Simulation summary

trigonal ScGaAl2N4 (P3m1, #156), -1% uniaxial strain parallel to [0001]; r2SCAN meta-GGA; mean transverse normal strain 0.261 %
In2GaAl2N5 (R3m), +1% uniaxial strain along [1-100]; r2SCAN meta-GGA; mean transverse normal strain -0.258 %
tetragonal Pt2AgAu5 (I4/mmm, #139), -3% uniaxial strain parallel to [110]; r2SCAN meta-GGA; mean transverse normal strain 1.419 %
trigonal Mg5ZnTe6 (P-31m, #162), +2% uniaxial strain parallel to [0001]; HSE06 hybrid DFT; mean transverse normal strain -0.451 %
trigonal Ga3AlP2As2 (P3m1, #156), +0.8% uniaxial strain parallel to [1-100]; r2SCAN meta-GGA; mean transverse normal strain -0.170 %
tetragonal Mg4SSe2Te (P-4m2, #115), +0.8% uniaxial strain parallel to [110]; r2SCAN meta-GGA; mean transverse normal strain -0.318 %
trigonal KGeO6I (P312, #149), +1.2% uniaxial strain parallel to [1-100]; r2SCAN meta-GGA; mean transverse normal strain -0.384 %
Sr3SSe2 (P-3m1), +1% uniaxial strain along [1-100]; HSE06 hybrid DFT; mean transverse normal strain -0.249 %
CuAu-I ordered InGaAs2 (P-4m2), +2% uniaxial strain along [001]; r2SCAN meta-GGA; mean transverse normal strain -0.642 %
trigonal YScAlN3 (P3m1, #156), -1.6% uniaxial strain parallel to [1-100]; r2SCAN meta-GGA; mean transverse normal strain 0.440 %
hexagonal CaAuAs (P-6m2, #187), +3% uniaxial strain parallel to [1-100]; r2SCAN meta-GGA; mean transverse normal strain -0.970 %
Be2Hg2ZnS5 (I-4m2), -3.6% uniaxial strain along [110]; r2SCAN meta-GGA; mean transverse normal strain 1.301 %
hexagonal MoN (P6_3/mmc, #194), +1% uniaxial strain parallel to [0001]; r2SCAN meta-GGA; mean transverse normal strain -0.255 %
Y2O2Se (P-3m1), -2% uniaxial strain along [11-20]; r2SCAN meta-GGA; mean transverse normal strain 0.576 %
trigonal MgCd3Hg2Te6 (P3m1, #156), +1.2% uniaxial strain parallel to [1-100]; r2SCAN meta-GGA; mean transverse normal strain -0.401 %
1T-ZrTe2 (P-3m1), +2% uniaxial strain along [11-20]; r²SCAN+D3(BJ); mean transverse normal strain -0.434 %
rhombohedral Na2LiRhCl6 (R3, #146), +0.8% uniaxial strain parallel to [0001]; r2SCAN meta-GGA; mean transverse normal strain -0.108 %
tetragonal Pb5SSe3Te (I4mm, #107), -0.75% uniaxial strain parallel to [001]; HSE06 hybrid DFT; mean transverse normal strain 0.094 %
tetragonal SnO, -2% uniaxial strain parallel to [110]; r²SCAN+D3(BJ); mean transverse normal strain 0.360 %
tetragonal Al3AsSb2 (I-4m2, #119), -3% uniaxial strain parallel to [001]; r2SCAN meta-GGA; mean transverse normal strain 1.003 %
1T-TiSe2, +3.6% uniaxial strain parallel to [11-20]; r²SCAN+D3(BJ); mean transverse normal strain -0.914 %
TeAsCl (P63mc), -1.2% uniaxial strain along [1-100]; HSE06+D3; mean transverse normal strain 0.355 %
FeGe2 (I4/mcm), -1.6% uniaxial strain along [001]; r2SCAN meta-GGA; mean transverse normal strain 0.226 %
trigonal MgCdS2 (P3m1, #156), -2% uniaxial strain parallel to [1-100]; r2SCAN meta-GGA; mean transverse normal strain 0.710 %
Si3C (P-3m1), +2% uniaxial strain along [11-20]; r2SCAN meta-GGA; mean transverse normal strain -0.385 %
Mg3ZnO4 (P3m1), -2% uniaxial strain along [0001]; r2SCAN meta-GGA; mean transverse normal strain 0.560 %
tetragonal LaAg2Al2 (I4/mmm, #139), +1% uniaxial strain parallel to [110]; r2SCAN meta-GGA; mean transverse normal strain -0.333 %
tetragonal YSc2InN (P4/mmm, #123), +1.5% uniaxial strain parallel to [110]; r2SCAN meta-GGA; mean transverse normal strain -0.221 %
rhombohedral FrYSe2 (R-3m, #166), +1.6% uniaxial strain parallel to [11-20]; HSE06 hybrid DFT; mean transverse normal strain -0.385 %
rhombohedral B2PSb (R3m, #160), +1.5% uniaxial strain parallel to [0001]; r2SCAN meta-GGA; mean transverse normal strain -0.162 %
t-HfO2, +2% uniaxial strain parallel to [110]; r2SCAN meta-GGA; mean transverse normal strain -0.376 %
trigonal Si3Ge2Sn (P3m1, #156), -1.6% uniaxial strain parallel to [0001]; HSE06 hybrid DFT; mean transverse normal strain 0.269 %